{"formula": "isolated neutral He–Al atom pair", "case": "lowest electronic state located, positive if the negative end points away from Al", "xc": "scalar-relativistic r²SCAN", "electric dipole moment μ(r = 2 Å) [D]": -1.03, "electric dipole moment μ(r = 2.2 Å) [D]": -0.72, "electric dipole moment μ(r = 2.4 Å) [D]": -0.49, "electric dipole moment μ(r = 2.6 Å) [D]": -0.33, "electric dipole moment μ(r = 2.8 Å) [D]": -0.22}
{"formula": "isolated neutral Sc–Te atom pair", "case": "lowest electronic state located, positive if the negative end points away from Te", "xc": "scalar-relativistic r²SCAN", "electric dipole moment μ(r = 2 Å) [D]": -4.56, "electric dipole moment μ(r = 2.2 Å) [D]": -5.06}
{"formula": "gaseous TaCl4(OSiMe3)", "xc": "PBE0-D3(BJ)", "molecular dipole moment [D]": 4.46, "orbital energy of the HOMO [eV]": -8.47, "calculated energy difference between the LUMO and the HOMO [eV]": 5.35, "ZPE [kJ/mol]": 316.7, "standard molar entropy at 298 K [J/(mol K)]": 561, "wavenumber of the strongest IR-active mode in the harmonic approximation [cm^-1]": 982}
{"formula": "gaseous Si(NMe2)3(OiPr)", "xc": "PBE0-D3(BJ)", "molecular dipole moment [D]": 0.94, "orbital energy of the HOMO [eV]": -5.91, "calculated energy difference between the LUMO and the HOMO [eV]": 5.66, "ZPE [kJ/mol]": 915.1, "standard molar entropy at 298 K [J/(mol K)]": 595, "wavenumber of the strongest IR-active mode in the harmonic approximation [cm^-1]": 1027}